DFT results

GGA-PBEsol predicts that the barium zinc oxide BaZn2O3 in Cmc21, no. 36 has a theoretical minimum direct energy gap of 1.87 eV. HSE06 hybrid DFT gives Ba3WO6 (tribarium tungstate) in Fm-3m, no. 225 a theoretical minimum direct energy gap of 4.13 eV.